According to DFT-PBEsol, orthorhombic Ca3Mn2O7 (space group Cmc21, No. 36) (uniaxial strain ∥ [001]: +1.5%) has a net magnetic moment of 0.5 μB per atom.
According to DFT-PBE, PtRhCo2 (space group R-3m) has a net magnetic moment of 1.1 μB per atom.